Computed values

Q: What does HSE06 on r2SCAN+rVV10 geometries give for Y-substituted Pbca Hf$_{0.5}$Zr$_{0.5}$O$_2$ (antipolar orthorhombic), Y/(all cations) = 12.5%, compensating O vacancy site fraction = 3.12% (epitaxially strained to the (111) plane of the polar phase at +2% biaxial strain, in its own lowest-energy orientation, single Hf$_{14}$Zr$_{14}$Y$_4$O$_{62}$ SQS) (remark: not checked against measurements; the polar phase is strongly distorted)?
A: The energy above the polar Pca2_1 film is -7.0 meV per formula unit.

Q: What does rev-vdW-DF2 give for an ordered monolayer of the carboxylic acid C13H26O2 (R-COOH → RCOO* + ½ H2, R = dodecyl) on bare RuAl(110) (3.19 molecules per nm², 2 per cell) (remark: this kind of calculation missed its lab check; r2SCAN+rVV10's magnetism here may be an artefact; such tilts were far too large)?
A: The average inclination of the tails to the substrate normal is 56.5 degrees.

Q: What does PBEsol give for the band of the antisymmetric deformation of CH3 bonded to Ga and Mo (the lower in wavenumber of 2 such; one mode per cell) at the reacting site after the step GaMe3 → GaMe2* + Me* on Mo(110) (clean) (cell area 1.1 nm²) (remark: such values missed their lab check in r2SCAN+rVV10; the product may have lower forms)?
A: The ν̃_harm is 1258 cm-1.

Task: estimate the HSE06 on r2SCAN geometries result for a Zn atom (bonded to 4 O; 3.62 Å from the defect) at interstitial H (charge -1; as a hydroxyl; nearest metals Ga at 2.4 Å, Zn at 2.4 Å, Zn at 2.5 Å, Zn at 2.6 Å and Zn at 2.7 Å) in amorphous GaZnO_x (Ga/Zn = 1/2) (remark: such values missed their lab check; a learned potential made the glass; metals trap two of the electrons, and in HSE06 such forms are almost never as stable as charge +1; the sign means little, as η is near 1).
Answer: ⁶⁷Zn quadrupolar coupling constant C_Q -13.0 MHz

Task: estimate the LAK on r2SCAN geometries result for an O atom (bonded to 1 In and 3 Zn; 2.96 Å from the defect) at an O vacancy holding one H (charge +1; as H on metal; the missing O was bonded to 4 Zn; nearest metals Zn at 1.9 Å, Zn at 2.0 Å, Zn at 2.1 Å, Zn at 2.7 Å and Zn at 3.4 Å) in amorphous InZnO_x (In/Zn = 1/3) (remark: such values missed their lab check; a learned potential made the glass).
Answer: ¹⁷O quadrupole coupling constant (C_Q) -1.87 MHz

Q: What does r2SCAN give for Co substituting for Al at the coincidence interface of NiAl(110) with Si-terminated 3C-SiC(111) (most stable site, one solute atom per 1.16 nm², matched at 10:14 surface cells, rotated by 10.9°, SiC strained by 1.4% and -0.6%) (remark: an idealized interface, with no sites tried inside the SiC)?
A: The site volume of the Co solute from Voronoi tessellation is 13.1 Å³.

Task: estimate the TASK on r2SCAN geometries result for bulk GaSb (F-43m) in which 3.12% of the gallium sites are occupied by aluminum (impurity density 5.5×10²⁰ cm⁻³) (periodic dopant array, charge state q = 0, cell fixed to the undoped r2SCAN+rVV10 lattice, no SOC) (remark: not checked against measurements).
Answer: E$_c$(L) − E$_{CBM}$ in the undoped host 0.225 eV, L-valley energy shift with respect to the CB edge due to doping -0.029 eV, energy above the CBM of the electron valley 0.81 of the way from the zone center to X, without doping 0.684 eV and doping-induced shift of the conduction band valley at 0.81 of the way from Γ to X relative to the band edge -0.051 eV

Task: estimate the optB88-vdW on rev-vdW-DF2 geometries result for an ordered monolayer of the thiol C12H26S (R-SH → RS* + ½ H2, R = dodecyl) on bare β-Mo$_2$N(001) (areal density 5.54 nm⁻², 1-molecule supercell) (remark: not checked against measurements; r2SCAN+rVV10's magnetism here may be an artefact; noisy by about 0.05 eV).
Answer: φ (uncoated substrate) 4.15 eV

Q: What does DD-PBE0 on HSE06 geometries give for Li at the Al position (LiAl) in wurtzite AlN (P6$_3$mc, No. 186) (charge +1, spin 3/2, about C3v symmetry, nucleus: Al with 4 N at 1.87 to 1.91 Å, 3.14 Å from the atom with the most spin, mean of 3 alike) (remark: the isotropic part lacks core polarization)?
A: The a$_{iso}$(²⁷Al) is -2.24 MHz and the ²⁷Al anisotropic hyperfine constant b (A∥ = a + 2b) is 0.34 MHz.

Task: estimate the RPBE on r2SCAN geometries result for dissolved Cd in TaC (Fm-3m) (rich limits set by the pure elements or spontaneous vacancies, ignoring other compounds) (remark: not checked against measurements).
Answer: activation energy for interstitial diffusion at equilibrium under Ta-rich conditions, referenced to the most stable site 10.49 eV and activation energy for interstitial diffusion at equilibrium under C-rich conditions, referenced to the most stable site 10.90 eV

Task: estimate the r2SCAN on r2SCAN+rVV10 geometries result for adsorbed MgCp2 (with a ligand detached from its metal) on pristine NiAl (110) facet (adsorbate coverage of 1.08 per nm²) (remark: partly dissociated, with a bond stretched by over 18%).
Answer: work function of the adsorbate-covered surface 4.29 eV

Q: What does ωB97X-D3(BJ) give for the gas-phase reaction Mo(N(CH3)2)4 + Si(NH2)4 → Mo(NHSi(NH2)3)(N(CH3)2)3 + HN(CH3)2 (second reactant: a molecular model of an amino group; surface modeled: silicon nitride)?
A: The r(H–N) for the bond formed in the second product is 1.01 Å and the second-product Mayer bond order for the newly created H–N bond is 0.98.